1. Ti8CO (#225): LDA+U DOS near EF (about ±0.4 eV) 1.067 states/eV per atom
2. InAl4Sb5 (#160): PBEsol polycrystalline shear wave velocity 2.434 km/s, elastic-constant Debye temperature TD 259.1 K